First-principles data

With AM05, we obtain for a neutral Nb vacancy in NbRhP [Pnma] (24-atom cell) a mean density of states in a window of roughly ±0.4 eV centred on E_F of 0.513 states/eV per atom.
With HSE06, we obtain for a sheet of Ga2SeS a theoretical max. energy gap near E_F of 3.078 eV and a theoretical E_gap (HOMO-LUMO) of 3.078 eV.
Calculations on intermetallic MgFe2 [P6_3/mmc, no. 194] with PBEsol yield a C13 of -15.51 GPa, a C33 of 126.6 GPa, a C44 of 64.89 GPa, a highest spin moment of any atom of 1.760 μB, a Poisson's ratio (Voigt–Reuss–Hill average) of 0.010 and a longitudinal acoustic velocity (polycrystalline average) of 5.088 km s⁻¹.
With PBEsol, we obtain for yttrium monoaluminate (YAlO3) [Pmc2_1, no. 26] a formation enthalpy of -3.35 eV per atom. Measurements on YAlO3 (perovskite, Pnma) find a formation enthalpy of -1813.4 kJ/mol (298 K).
With r²SCAN+rVV10, we obtain for a neutral Cd monovacancy (next to 4 S) in ordered CdS0.4Se0.6 [I-4m2, no. 119] (supercell size: 30 atoms) a theoretical max. energy gap near E_F of 1.358 eV and a theoretical E_gap (HOMO-LUMO) of 0.000 eV.
Calculations on K3F2Br(100) surface [Immm, no. 71] (film thickness 8.5 Å) with WC yield an ionization energy of 4.76 eV.
Calculations on a neutral Te-on-Pb antisite (site 2 of 3) in MgPb3Se2Te2 [R3m] (32-atom cell) with HISS yield a theoretical max. energy gap near E_F of 0.959 eV and a theoretical E_gap (HOMO-LUMO) of 0.959 eV.
With r²SCAN+D3(BJ), we obtain for H substituting for O (next to 1 Cu) in Ca2CuO3 [Immm] (16.7% H) (remark: doubtful: the average over energy may be far from the value at the Fermi level itself, and can even change the other way) a mean density of states in a window of roughly ±0.4 eV centred on E_F of 0.241 states/eV per atom.
Calculations on Zr incorporated on the W sublattice (next to 6 Si, 2 Ti and 4 W) in tungsten titanium vanadium silicide (W2Ti3V3Si8) [Pmm2, no. 25] (substitution level 1/4) with PET-OMat-S (machine-learned potential) yield a substitutional energy of -0.38 eV.
Calculations on Tl substituting for Cd in BeCd3Se4 [P-43m] (1 in 12) with r²SCAN+rVV10 yield a total magnetization of the cell of 0.926 μB and a highest spin moment of any atom of 0.178 μB.
With r2SCAN, we obtain for Ba3SiS4O [R3m, no. 160] a median optical excitation energy of 6.927 eV and an enthalpy of mixing ΔH_mix from the P-43m end members Ba3SiO5 and Ba3SiS5 of -28.88 meV per atom.
With r2SCAN, we obtain for intermetallic WPtAu(110) surface [P4/nmm, no. 129] (film thickness 9.8 Å) a mean density of states in a window of roughly ±0.2 eV centred on E_F of 0.573 states/eV per atom.
With LDA, we obtain for HfTaS2Se2 [Cm, no. 8] a mean density of states in a window of roughly ±0.2 eV centred on E_F of 0.362 states/eV per atom.
With PET-OMat-S (machine-learned potential), we obtain for intermetallic CoPt2Cu [R-3m, no. 166] a formation enthalpy of -0.10 eV per atom.
Calculations on Fe substituting for Cu in CaCu3Ir4O12 [Im-3] (1 in 6) with r²SCAN+rVV10 (remark: doubtful: the average over energy may be far from the value at the Fermi level itself, and can even change the other way) yield a mean density of states in a window of roughly ±0.4 eV centred on E_F of 0.456 states/eV per atom.
With LDA, we obtain for a neutral Ni monovacancy in La2RhNiB2N2 [P-4m2, no. 115] (supercell size: 32 atoms) a mean density of states in a window of roughly ±0.4 eV centred on E_F of 0.343 states/eV per atom.
With AM05, we obtain for S substituting for Se in Au3VSe4 [P-43m] (1 in 16) (remark: doubtful: it includes the strain energy of another functional's geometry) a substitutional energy of -0.35 eV.
Calculations on Y6BSe3S2 [C2/m, no. 12] with MACE-MPA-0 (machine-learned potential) yield a B_0 of 73 GPa.
Calculations on gray tin (elemental tin) with LDA yield a mean density of states in a window of roughly ±0.4 eV centred on E_F of 0.097 states/eV per atom.
Calculations on Ag2CdSiS3Te(010) surface [Cm, no. 8] (film thickness 7.9 Å) with HSE06 yield a theoretical E_g (direct) of 2.506 eV.
With r2SCAN, we obtain for Hf incorporated on the La sublattice in lanthanum zinc titanate (La2ZnTiO6) [P2_1/c, no. 14] (substitution level 1/8) (remark: doubtful: two programs disagree under PBEsol) a substitutional energy of 2.24 eV.
Calculations on the (10-10) surface of scandium platinum selenide (Sc6PtSe2) [P-62m, no. 189] (film thickness 12.9 Å) with r2SCAN yield a work function of 3.31 eV.
With SCAN+rVV10, we obtain for RbAg3Se2 [C2/m] (remark: doubtful: it includes the strain energy of another functional's geometry) a formation enthalpy of -0.47 eV per atom.
Calculations on antifluorite dilithium oxide(311) surface (film thickness 18.0 Å) with r2SCAN yield an ionization energy of 4.33 eV.